DFT results

PBEsol predicts that Au (gold) has a D(E) averaged from about 0.4 eV below to about 0.4 eV above EF of 0.295 states/eV per atom. r2SCAN predicts that the (10-10) surface of YRe2 (P63/mmc) (4.7 Å film) (remark: doubtful: it includes the strain energy of another functional's geometry) has a surface energy of 2.19 J m-2. vdW-DF predicts that O_i^{0} in CNNbTa (R3m, no. 160) (28-atom supercell) has a D(E) averaged from about 0.4 eV below to about 0.4 eV above EF of 0.302 states/eV per atom. mBJ gives Pb_Ga (6-fold site) in α-Ga4GeO8 (25% Pb-doped) a computed maximum gap around the Fermi energy of 2.887 eV and a computed gap between the highest occupied and lowest unoccupied levels of 0.000 eV. PBEsol predicts that a (110)-oriented GeNiPtSi surface (Pmm2, no. 25) (slab thickness = 9.5 Å) has a D(E) averaged from about 0.2 eV below to about 0.2 eV above EF of 0.234 states/eV per atom. SevenNet-l3i5 (machine-learned potential) predicts that Tl substituting for Si in SiGe11 (P3m1) (1 in 4) has a ΔE_sub of 0.68 eV. WC predicts that a (100)-oriented Ge2Pd2Sr surface (I4/mmm, no. 139) (slab thickness = 8.7 Å) (remark: doubtful: it includes the strain energy of another functional's geometry) has a surface energy of 1.11 J m-2. r2SCAN predicts that a (100)-oriented B2CLaRh2 surface (I4/mmm, no. 139) (slab thickness = 5.8 Å) (remark: doubtful: it includes the strain energy of another functional's geometry) has a surface energy of 1.93 J m-2.